DFT results

crystal & space group & functional & result \\
\hline
Th₂GeSe & R3̄m & r2SCAN+rVV10 & mean Bader effective charge QB of Th 1.74 e; mean Bader effective charge QB of Ge -1.97 e; mean Bader effective charge QB of Se -1.51 e \\
Sr₄SCl₆ & P4₂/nmc & r2SCAN+rVV10 shifted to the HSE06 gap & refractive index for 589 nm light polarised normal to the c axis 1.76; refractive index along the c axis at 589 nm 1.75 \\
Sr₂TeCl₂ & P3̄m1 & r2SCAN+rVV10 & electron effective mass 0.56 m_e \\
La₂FeCo₃Si₄ & P4̄m2 & DFT (r2SCAN) & DOS at EF 0.55 per eV per atom \\
DyRhBi & P6̄2m & DFT (r2SCAN) & bare conduction-electron plasma energy Ep 2.27 eV; lowest unscreened intraband plasma energy over electric-field directions 1.97 eV; lowest bulk plasmon energy 14.65 eV; solar absorptance αs (opaque) 51 %; T_vis of a 10 nm film 30 %; hyperbolic spectral bandwidth Δ(ħω) 0.00 eV \\
MgHfB₄ & P6/mmm & DFT (r2SCAN) & ε″ (interband, 0.5 eV) 9.3; ε″ (interband, 0.75 eV) 7.9; ε″ (interband, 1 eV) 8.4; ε″ (interband, 1.25 eV) 10; ε″ (interband, 1.5 eV) 12; ε″ (interband, 2 eV) 10 \\
La₈CoCu₂ & C2/m & DFT (r2SCAN) & heat of formation -0.04 eV atom⁻¹ \\
Cu₅AgZn₆ & Cmmm & DFT (r2SCAN) & mean Bader effective charge QB of Cu -0.15 e; mean Bader effective charge QB of Ag -0.34 e; mean Bader effective charge QB of Zn 0.18 e \\
Sr5Ca3 & Cmmm & DFT (r2SCAN) & volume scaling exponent of the magnetic moment 4.02; bulk modulus (K) 13.5 GPa \\
BaLaON & R3m & DFT (r2SCAN) & C11 149 GPa; C12 77.4 GPa; C13 57.7 GPa; C33 159 GPa; C44 15.6 GPa; C14 -20.0 GPa \\
Sc4RhZn & F-43m & DFT (r2SCAN) & number of interstitial electrons per formula unit 0.36 \\
V(SO₄)₂ & P1 & r2SCAN+U & electron effective mass at 10° from [11̄1̄] 10 m_e; electron effective mass at 15° from [011̄] 16 m_e; electron mass 15° off the a-axis 34 m_e \\